Task: estimate the PET-OMat-S (machine-learned potential) result for GaAl3P2Sb2 in Cm.
Answer: bulk modulus 59 GPa

Q: What does DFT-LDA give for a (001) slab of FeRbS₂ in C2/c, monoclinic (4.8-Å-thick slab) (remark: doubtful: it includes the strain energy of another functional's geometry)?
A: The surface energy is 0.75 J/m².

Task: estimate the PET-OMAD-S (machine-learned potential) result for MoWGe2Si2 in Amm2.
Answer: formation energy -0.31 eV per atom

Task: estimate the rev-vdW-DF2 result for vanadium replacing Ti in MoS₄Ti in P-6m2, hexagonal (site fraction 1/4).
Answer: density of states within about 0.4 eV of the Fermi level 0.287 states/eV per atom, spin polarisation near the Fermi level 27.02 %, net spin moment of the cell 1.293 μB and largest spin moment on one atom 0.687 μB

Task: estimate the HSE06 hybrid DFT result for a neutral vacant Zn site (Va_Zn) (site 1 of 4) in Pd₄YZn₈ in C2/m, monoclinic (supercell size: 26 atoms).
Answer: density of states within about 0.4 eV of the Fermi level 0.361 states/eV per atom

Q: What does PET-OMat-S (machine-learned potential) give for As₆P₉S₃Sc₁₆Zr₂ in P1, triclinic (small pair separation) (remark: doubtful: the cells may differ in a second way, such as a distortion that only some of them made, so their differences needn't come from the stated change)?
A: The interaction energy of the pair (negative for attraction) is -0.190 eV.

Task: estimate the r²SCAN+D3(BJ) result for Se replacing N (Se_N) in AgCNS in Pnnm, orthorhombic (site fraction 1/8) (remark: doubtful: it includes the strain energy of another functional's geometry).
Answer: substitution energy 2.00 eV

Q: What does r²SCAN+SOC give for the (010) surface of V4Rh in C2/m (6.2 Å film) (remark: doubtful: it includes the strain energy of another functional's geometry)?
A: The surface energy is 2.84 J/m².

Task: estimate the DFT-LDA result for a (111) film of CoPt3 (about 11 Å thick, with Fe for the outermost Co).
Answer: density of states within about 0.2 eV of the Fermi level 1.445 states/eV per atom, spin polarisation near the Fermi level -38.84 % and largest spin moment on one atom 3.229 μB

Task: estimate the WC result for Mo substituting for Sb in KB2SbO6 in R-3 (1 in 4) (remark: doubtful).
Answer: theoretical widest gap near the Fermi level 2.384 eV

Task: estimate the r²SCAN+SOC result for a (11-20) slab of HgInPSe in R3m, rhombohedral (12.6-Å-thick slab).
Answer: electron affinity 4.54 eV

Task: estimate the GGA-PBEsol result for a (001) slab of Nb₂TaW₈ in C2/m, monoclinic (20.6-Å-thick slab).
Answer: work function 3.96 eV

Q: What does r2SCAN meta-GGA give for a neutral vacant Zn site (Va_Zn) (5-fold site) in CaSn₂Zn₂ in P4/nmm, tetragonal (supercell size: 30 atoms)?
A: The mean outward shift of the defect site's first shell of neighbours is -0.190 Å and the largest shift of a host atom is 0.433 Å.

Task: estimate the HSE06 hybrid DFT result for a (11-20) slab of BrCuINa in P3m1, trigonal (6.5-Å-thick slab).
Answer: theoretical smallest direct gap 3.953 eV

Task: estimate the HSE06 hybrid DFT result for the (101) surface of W5RuPt4 in P4/mmm (10.8 Å film).
Answer: theoretical band gap 0.00 eV

Q: What does HSE06 hybrid DFT give for a (10-10) slab of I₂RbTl in R-3m, rhombohedral (7.2-Å-thick slab)?
A: The theoretical smallest direct gap is 3.328 eV.

Q: What does r2SCAN meta-GGA give for a (101) slab of As₂PdY in P4/nmm, tetragonal (11.1-Å-thick slab)?
A: The mean distance to the nearest neighbour is 2.614 Å, the distance between the film's outermost nuclei is 10.72 Å and the shortest distance between two atoms is 2.392 Å.

Task: estimate the GGA-PBEsol result for a neutral Mo-on-Pt antisite in MoCo4Pt in F-43m (24-atom cell, from the pure elements).
Answer: formation energy 0.27 eV

Task: estimate the HSE12 result for the (100) surface of ZrTiO4 in P-421m (7.1 Å film) (remark: doubtful: it includes the strain energy of another functional's geometry).
Answer: surface energy 1.06 J/m²

Task: estimate the optB88-vdW result for Sn replacing Zn (Sn_Zn) (6-fold site) in NZn₃Zr₃ in Fd-3m, cubic (site fraction 1/12).
Answer: density of states within about 0.4 eV of the Fermi level 0.641 states/eV per atom

Q: What does MACE-MPA-0 (machine-learned potential) give for Mg₃S₄Se₂Zn₃ in P3m1, trigonal?
A: The bulk modulus is 56 GPa.

Task: estimate the r²SCAN+D3(BJ) result for a 2D sheet of BrINbSe₂ in P-1, triclinic (4 layers thick) (remark: doubtful).
Answer: hole mass (harmonic mean over directions) 2.204 m_e

Q: What does r²SCAN+D3(BJ) give for ordered Hf₀.₈Ti₀.₂S₂ in P-3m1, trigonal?
A: The lattice constant a is 3.592 Å and the lattice constant c is 29.15 Å.

Task: estimate the r2SCAN meta-GGA result for the (010) surface of La2NiGaSi2 in Imm2 (6.3 Å film) (remark: doubtful: it includes the strain energy of another functional's geometry).
Answer: surface energy 1.43 J/m²

Q: What does GGA-PBEsol give for Si₆VW₂ in I4/mmm, tetragonal?
A: The lowest optical phonon at the zone centre (negative if imaginary) is 118.8 cm⁻¹.

Q: What does r²SCAN+D3(BJ)-ATM+SOC give for a (100) slab of TaTi₃ in Imm2, orthorhombic (7.0-Å-thick slab)?
A: The work function is 3.33 eV.

Task: estimate the r²SCAN+rVV10 result for Fe replacing Mn (Fe_Mn) in F₂MnS₂Sr₂ in P-4m2, tetragonal (site fraction 1/4).
Answer: theoretical widest gap near the Fermi level 1.094 eV and theoretical gap between filled and empty levels 0.686 eV

Task: estimate the TASK result for the (100) surface of RbLiBr2 in P4/nmm (10.0 Å film) (remark: doubtful: the result may have an error that comes from the set-up or the analysis).
Answer: theoretical band gap 6.65 eV

Task: estimate the HISS result for Sr replacing Ca (Sr_Ca) in Ba₂CaMg₃ in P4/mmm, tetragonal (site fraction 1/4).
Answer: density of states within about 0.4 eV of the Fermi level 0.803 states/eV per atom

Task: estimate the DFT-LDA result for a neutral F vacancy (site 1 of 3) in a sheet of Ge2SnF8 (33-atom cell) (remark: doubtful).
Answer: electron affinity 5.63 eV

Q: What does GGA-PBEsol give for a thin film exposing the (110) face of Al₂BiSb (about 9 Å thick, with arsenic in place of the outermost bismuth)?
A: The mean distance to the nearest neighbour is 2.575 Å, the height between the outermost atoms is 7.093 Å and the distance from a replaced site to the nearest atom of the rest of the film is 2.460 Å.

Task: estimate the r2SCAN meta-GGA result for La₂P₂PdPt in P-6m2, hexagonal.
Answer: density of states within about 0.4 eV of the Fermi level 0.331 states/eV per atom